Calculated properties

PBEsol at r²SCAN's lattice run on diamond cubic Si, tellurium–sulfur defect pair (Te_Si–S_Si), charge 0, C3v symmetry finished: average S–Si bond length (3 bonds of the defect S, 64-site supercell, single k-point) = 2.317 Å